Calculated properties

| compound | space group | case | method | remark | result |
|---|---|---|---|---|---|
| GaAs | F$\bar{4}$3m | Ge_As substitutional defect in the As core of a 60° full dislocation, Burgers vector 1/2⟨110⟩, line along ⟨110⟩, glide plane (111), core structure: glide set, with a 5/7 ring and a single period, one defect per 16.0 Å of line | HSE06 on r2SCAN geometries | not checked against measurements; includes the potential of a charged line, which depends on the cell | transition level above the bulk valence band (+1/-1, at the core) 0.94 eV |
| SiC | F$\bar{4}$3m | Cu_Si at the Si core of the 90° Shockley partial dislocation, Burgers vector 1/6⟨112⟩, line along ⟨110⟩, glide plane (111), core structure: glide set, with the double-period reconstruction, one defect per 12.3 Å of line | r2SCAN meta-GGA | not checked against measurements | transition level above the bulk valence band (+1/0, at the core) 0.67 eV; transition level above the bulk valence band (0/-1, at the core) 1.37 eV; transition level above the bulk valence band (+1/0, in the bulk) 0.08 eV; transition level above the bulk valence band (0/-1, in the bulk) 1.10 eV; transition level above the bulk valence band (-1/-2, in the bulk) 1.68 eV |